We ran PBEsol on the [12̄10]-oriented step edge, as found on vicinal surfaces inclined toward (101̄0), on the (101̄1) face of Co (space group P6₃/mmc, hexagonal) (unreconstructed, terrace ending in a close pair of planes, one layer high, from the vicinal (20-21) surface with terraces 8.0 Å wide, second lowest-energy edge termination in PBEsol, whose least coordinated atom is Co with 6 neighbours, for the Co atom with 9 neighbours within 2.92 Å) and found that its displacement u_⊥ from the bulk lattice site (normal to the vicinal plane, positive outwards) is -0.04 Å, its mean signed deviation of bond lengths from their bulk values is -0.8 %, its ε_d − E_F (occupied states only) is -2.06 eV and its local magnetic moment is 1.70 μB. When CuAl₂ (001) (space group I4/mcm, tetragonal) (C16 structure, 16.8 Å slab, relaxed in the 1×1 cell, cut between atomic planes 1.20 Å apart, with Cu outermost on one side and Al on the other, on the side cut with Cu outermost, for the Cu atom 0.08 Å below the outermost atom) is calculated with r2SCAN, the outward displacement from the ideal bulk position is 0.13 Å, the in-plane shift Δr_∥ from the bulk lattice site is 0.05 Å, the net Bader charge is -1.24 e and the minimum Cu-Al distance is 2.4 Å.